First-principles data

Mo_Ru at the Σ3 (111)[1-10] STGB in CsCl-type RuAl, 1 solute atom per 0.62 nm² by DFT-r2SCAN (remark: not checked against measurements) -> segregation energy from a substitutional site in bulk RuAl (negative if bound) (most stable site) -0.77 eV